Computed values

According to r2SCAN+rVV10, polar Pca2₁ Hf$_{0.5}$Zr$_{0.5}$O$_{2}$ containing La on 6.25% of cation sites together with compensating O-site vacancies on 1.56% of O sites ((001) film, equibiaxial strain -3%, one SQS realization, cell contents Hf$_{15}$Zr$_{15}$La$_{2}$O$_{63}$) has a V per cation of 32.87 Å3, an average anion off-centring along the polar direction, relative to the fluorite sites of 0.269 Å and a σ$_{in}$-plane, mean (+ tensile, − compressive) of -13.3 GPa. According to rev-vdW-DF2, H abstraction from adsorbed 1,3-CHD by the W(110) surface to form cyclo[CH$_{2}$CHCHCHCHCH]* and H* (chd: 1,3-cyclohexadiene) has a TS C···H distance (bond cleavage) of 1.48 Å, a modulus of the imaginary harmonic frequency of the transition structure on a rigid slab of 862 cm^-1, a net charge on the adsorbate at the saddle point (Bader partitioning) of -1.03 e and a zero-point energy contribution to the forward activation barrier of -0.10 eV. According to r²SCAN, S on O's site next to a vacancy of Si in alpha-quartz SiO2 (P3221) (charge -2) has a q$_{Bader}$(O) for one atom 3.7 Å from the defect center of -1.62 e, a q$_{Bader}$(O) for one atom 4.3 Å from the defect center of -1.62 e, a mean Bader charge on 2 O atoms at 4.8 Å from the defect centre of -1.62 e and a q$_{Bader}$(O) for one atom 5.0 Å from the defect center of -1.63 e. At the scalar-relativistic Hartree-Fock level, the Fe + Ru system (two neutral atoms in free space) (lowest state found, impact parameter b = 0, vs. E$_{cm}$) (remark: not checked against measurements) shows a closest-approach distance at 3000 eV of 0.4216 Å. According to r²SCAN, F on O's site in amorphous In-Ga oxide (In:Ga = 1:1) (charge +1, as a fluoride ion, with F bonded to Ga at 1.96 Å, Ga at 2.00 Å, In at 2.41 Å) (remark: a learned potential made the glass) has a highest harmonic LVM wavenumber of the defect in a rigid host of 416 cm^-1 and an AIM charge q(F) of that atom of -0.80 e. According to LAK on r2SCAN geometries, an O atom (bonded to 2 In and 1 Ga; 3.82 Å from the defect) at an O vacancy holding one H (charge -1; as H on metal; the missing O was bonded to 1 In and 2 Ga; nearest metals Ga at 1.9 Å, In at 2.5 Å, Ga at 2.7 Å, In at 3.0 Å and In at 3.6 Å) in amorphous In-Ga-Zn oxide (In:Ga:Zn = 1:2:1) (remark: such values missed their lab check; a learned potential made the glass; metals trap two of the electrons, and in HSE06 such forms are almost never as stable as charge +1; includes a lasting rearrangement of the glass) has an electric quadrupole coupling constant C_Q of the O-17 nucleus of 4.90 MHz. According to HSE, the H interstitial near the interface between HfO$_{2}$/SiO$_{2}$ and Si$_{0.5}$Ge$_{0.5}$(001) strained to Si (0.3 Å into the Si0.5Ge0.5 from interface 1, the upper (001) face of Si0.5Ge0.5 against SiO2, bonded to 1 Ge + 1 Si at charge +1, bonded to 1 Si at charge -1) (remark: one site in one model; a metastable level; a lower state of another sort isn't counted; this method missed its lab check; includes rebonding) has an E$_{T}$,vert(0→-1) − E$_{V}$(Si$_{0.5}$Ge$_{0.5}$) of 1.03 eV, a reorganization energy in the final charge state, q = 0 → -1 of 0.82 eV and a ΔQ (0/-1) of 12.4 amu^½ Å. At the r²SCAN level, Ge on Si's site in 3C-SiC (F-43m) (in its lowest form at each charge) (remark: not checked against measurements) shows an Ω$_{rel}$ at q = 0 of 3.0 Å3, a slope of the defect formation energy versus biaxial strain in the (001) plane (tensile positive) for charge state 0 of -57 meV/% and a formation energy change per unit tensile strain under [110] uniaxial stress, defect charge 0 of -30 meV/%. According to HSE06 (partly with r2SCAN force constants) + T-matrix and Boltzmann transport, a F dopant on an O site in B1 MgO (1E20 defects/cc, defect charge +1, free-carrier scattering off) (remark: the same calculation in r2SCAN missed its lab check on dopants that give free carriers) has a lattice thermal conductivity κ$_{L}$ at 300 K in the mass-only approximation for defect scattering of 54.7 W/(m·K). According to RPBE + harmonic transition-state theory on rescaled r2SCAN geometries and vibrations, He diffusing interstitially in Ir (Fm$\bar{3}$m) (remark: not checked against measurements; most of the impurity would be trapped at vacancies, so a measured diffusivity would be lower) has a log₁₀ D (D in m²/s) at 100 °C of -9.2, a log₁₀ D (D in m²/s) at 400 °C of -8.4, a log₁₀ D (D in m²/s) at 800 °C of -8.1, an activation energy for diffusion from the Arrhenius slope at 400 °C of 0.11 eV and a log10 of the diffusion pre-exponential factor D$_{0}$ (m²/s) at 400 °C of -7.6. At the ωB97M-V//ωB97X-D3(BJ) level, the gas-phase dissociative ionization e⁻ + HfCp(OH)2 → HfCp(OH)⁺ + OH + 2 e⁻ (remark: not checked against measurements) shows a thermochemical threshold at 0 K of 11.54 eV. According to ωB97M-V//ωB97X-D3(BJ), the gas-phase dissociative electron attachment e⁻ + GaCl(NEtMe) → Ga(NEtMe) + Cl⁻ (remark: not checked against measurements) has a thermochemical threshold at 0 K of -1.15 eV. According to ωB97M-V/SMD//B3LYP-D4 with no outer waters, aqueous [Hf(HO2)(OH)3(H2O)2] (distorted pentagonal bipyramidal, singlet, ligand bound by 1 O and 1 OH, protonated at coordinated O; ligand, in any protonation state: peroxide) has a HOMO energy of -10.283 eV, a LUMO energy (may be a diffuse state) of 0.624 eV, a continuum-model energy of solvation of -206.6 kJ/mol and a dipole moment of 14.57 D. At the HSE level, an O atom (bonded to 2 Si at 1.65 to 1.66 Å with an angle of 139°; 2.6 Å from the defect's centre; 2.9 Å into the amorphous SiO2 from the Si/SiO2 interface at the channel's upper face) at an O vacancy (charge 0; 2.2 Å into the amorphous SiO2 from the Si/SiO2 interface at the channel's upper face) in a stack of HfO$_{2}$ on Si(001) with an interfacial SiO$_{2}$ layer (remark: one small model of the interface) shows a ground-state IAO charge of O of -0.91 e. According to r²SCAN, interstitial Nb in NbSi2 (P6222) (Nb-Si dumbbell on Si's site, oriented about ⟨2-12⟩) has a relaxation volume V$_{rel}$ calculated with a supercell of 162 lattice sites of 22.9 Å3 and a Bader charge of the Nb interstitial of 0.51 e. At the PBE0-D3(BJ) on r2SCAN+rVV10 geometries level, the reaction Si-CH3 + H2 → Si-H + CH4 of one molecule with one Si-CH3 bond in Si$_{27}$C$_{18}$O$_{45}$H$_{54}$ model of organosilicate glass (SiCOH) with a methyl-to-silicon ratio of 2:3 (for one representative 1.84 Å Si–C bond, attacked Si coordinated by 3 O and 1 C, leaving C by 3 H and 1 Si, at 110°, 110° and 111° to the breaking bond) (remark: the glass is a bond-switching model) shows a theoretical E$_{g}$ (Γ point, unreacted cell without the molecule) of 7.97 eV, a theoretical E$_{g}$(Γ) of the cell in the reactant complex of 7.99 eV, a theoretical gamma-point energy gap of the simulation cell at the TS geometry of 6.29 eV and a theoretical Γ-point band gap of the product supercell of 8.02 eV. At the r2SCAN+rVV10//rev-vdW-DF2 level, the reaction NiCl* → Ni* + Cl* on Al/Ni-terminated NiAl(110) precovered with 6.4 CH per nm² (0.94 nm² cell) (remark: the same calculation in rev-vdW-DF2 missed its lab check on clean surfaces' barriers; the surface itself rearranges; the layer rearranges into a lower form than its reference; the layer has a lower arrangement that the search missed; counts from the reactant's rearranged layer) shows a forward activation barrier from the adsorbed reactant of 0.30 eV. According to optB88-vdW//r2SCAN+rVV10, the reaction MoOCl4 → MoOCl3* + Cl* on clean Mo(110) (1.12 nm² supercell) (remark: not checked against measurements) has a ΔE, separated reactants → adsorbed products of -6.42 eV. According to r2SCAN+rVV10 with spin–orbit coupling, O2 on S's site in free-standing monolayer 1T-HfS2 (remark: a shallow level, mostly set by the cell's size; depends on the cell's size; one charge is never the lowest in HSE06 (negative U); such values missed their lab check) has a transition level ε(−/2−) measured from the VBM of 0.60 eV, a transition level ε(−/2−) measured down from the CBM of 0.96 eV and a charge-state transition energy E(-1/-2) on the absolute vacuum scale of -6.04 eV. According to r2SCAN molecular dynamics, one impact of a neutral 48 eV Ar atom on C(0001) (graphite) (incident along the normal, on a line that passes 0.08 Å from C at the top and 1.36 Å from C at the top, slab at 0 K) (remark: one trajectory, not a mean) has a maximum depth d$_{max}$ of Ar below the topmost host atom (negative above it) of 0.12 Å, a shortest distance reached between the projectile and any carbon atom of 1.27 Å and a highest recoil energy among the slab's carbon atoms of 15.20 eV. At the r²SCAN level, N on O's site in amorphous In-Zn oxide (In:Zn = 5:1) (at an O site originally bonded to In at 2.06 Å, In at 2.13 Å, In at 2.24 Å) (remark: a learned potential made the glass; not checked against measurements, and a related check on crystals missed; a single hole may be bound too weakly; one site in one model; in a larger cell the conduction band may take its electrons) shows a transition level ε(0/−) measured down from the CBM of -0.38 eV and a transition level ε(0/−) measured from the VBM of 1.24 eV. At the transition-state theory on r2SCAN+rVV10 level, the reaction N-H* + Ru(tmm)(CO)3 → N-Ru(CO)3(tmm·H)* (Ru(tmm)(CO)3 = tricarbonyl(trimethylenemethane)ruthenium) at a full inhibitor layer of benzoic acid (bound by PhCOOH + NH2* → C7H5O2* + NH3; 4.3 per nm²), less one molecule per cell, on a-Si$_{3}$N$_{4}$ with 4.3 NH$_{2}$/nm² and 4.3 NH/nm² (supercell area 1.16 nm², p$_{gas}$ = 10 Pa) (remark: not checked against measurements; from a constrained structure, not a true saddle; its edge-sharing tetrahedra may be unusually reactive; one patch of a glass that a learned potential made; the slab has a lower form; the true top may be higher; with estimated vibrations) shows a log10(A / s⁻¹) for the reaction from the adsorbed state at 250 °C of 13.2 and a log10 of the rate constant from the adsorbed state in s⁻¹ at 250 °C of -12.9. At the scalar-relativistic ωB97M-V level, the Ni + Zr system (two neutral atoms in free space) (lowest state found, impact parameter b = 0, vs. E$_{cm}$) (remark: not checked against measurements) shows a closest-approach distance at 1000 eV of 0.599 Å and a closest-approach distance at 3000 eV of 0.4185 Å. At the HSE06 on r2SCAN+rVV10 geometries level, tetragonal (P42/nmc) ZrO2 with Sr on 6.25% of the cation sites and compensating vacancies on 3.12% of the O sites (clamped to the polar phase's (111) plane at +2% biaxial strain, in its own lowest orientation, one quasi-random Zr30Sr2O62 cell) (remark: not checked against measurements; the tetragonal cell is distorted, and is tetragonal only on average) shows a theoretical band-gap energy (counting any defect levels) of 5.50 eV. According to ωB97M-V//ωB97X-D3(BJ), ZrCl$_{4}$ + CH$_{3}$OH → Zr(CH$_{3}$O)Cl$_{3}$ + HCl (gas-phase protonolysis) (remark: this method missed its lab check on activation energies) has a 298 K activation enthalpy for the singlet channel measured from the separated-reactant asymptote of -1.8 kJ/mol. At the HSE06 + Boltzmann transport with a constant relaxation time level, Zr$_{5}$Sb$_{3}$As (P6$_{3}$/mcm) (r2SCAN-relaxed structure) (remark: the same calculation in r2SCAN missed its lab check on Hall coefficients for a constant mean free path; a component's sign depends on the scattering that is assumed) shows a normal Hall coefficient at 295 K (low field along a, negative for n-type conduction) of -6.06 ×10⁻¹⁰ m³/C, a normal Hall coefficient at 295 K in a weak magnetic field parallel to c (negative for n-type conduction) of 0.405 ×10⁻¹⁰ m³/C and a low-field ordinary Hall constant at 295 K, averaged over field directions (positive if hole-like) of -3.91 ×10⁻¹⁰ m³/C. At the PBE0-D3(BJ)//ωB97X-D3(BJ) level, gaseous Nb(OH) (name: hydroxoniobium) (remark: not checked against measurements) shows a vertical IP of 6.90 eV, an adiabatic ionization energy of 6.60 eV, a vertical electron affinity of 0.51 eV, an electron affinity E(optimized neutral) − E(optimized anion) of 0.55 eV and an anion vertical detachment energy of 0.56 eV. According to PBE0-D3(BJ), the gas-phase reaction Cu(dmap)2 + NH3 → Cu(NH2)(dmap) + Hdmap (dmap: 1-dimethylamino-2-propoxo) (remark: not checked against measurements; the saddle lies below the separated products; the barrier from the reactants' complex may be much higher) has a one-step activation enthalpy at 298 K relative to the separated reactants of 34.3 kJ/mol and a ΔS$_{act}$ at 298 K, 1 bar (one step, reactants at infinite separation) of -164 J/(mol K). At the r2SCAN+rVV10 level, the reaction BH2* → BH* + H* (decomposition of an adsorbed fragment; the group's H moves to a surface Si atom that is three or more bonds from its site, and its B atom bonds to a surface Si atom that is two bonds from its site) at neighbouring atoms of two dimers in one row (Si-BH2 and Si-H) on otherwise clean Si(001)-2×1 (2.36 nm² cell) (remark: the reference surface isn't in its lowest form; the surface rearranged as it relaxed) shows a zero-point correction to the activation barrier of -0.10 eV. At the rev-vdW-DF2 on r2SCAN+rVV10 geometries level, lone tantalum adatom on suspended monolayer 1H-WSe$_{2}$ with one W vacancy and its entire first Se coordination shell of six atoms also vacant (remark: not checked against measurements; may not be converged; the empty opening is metastable; leaving the opening costs more) shows an activation energy for penetration of the sheet from the site where it lands of 0.51 eV. According to RPBE, substitutional P on Ni sites at the NiAl(110)/O-terminated α-quartz SiO$_{2}$(0001) coincidence interface (one impurity atom per 1.74 nm², near-coincidence match of 15:8 surface cells, in-plane rotation 30°, misfit accommodated by straining SiO$_{2}$ 2.9% and 0.8%) (remark: not checked against measurements; an idealized interface, with no sites tried inside the SiO2; the partner has distorted) has an impurity segregation energy at the most favourable site with respect to a substitutional lattice site in bulk NiAl (negative = exothermic) of -3.34 eV. At the HSE06 (partly with r2SCAN force constants) + T-matrix and Boltzmann transport level, interstitial P in zinc-blende GeSi (F-43m) (ordered model, charge +1, no free-carrier scattering, 1e20 defects/cm³, 300 K, relaxation-time approximation) (remark: the same calculation in r2SCAN missed its lab check on dopants that give free carriers; from a small supercell, whose images affect the defect strongly; the real, disordered material conducts heat much less well; rough, as an atom is too loosely held to be harmonic) shows a 50% accumulation frequency of the lattice thermal conductivity of 1.7 THz and a mean free path below which phonons carry 50% of the heat of 850 nm.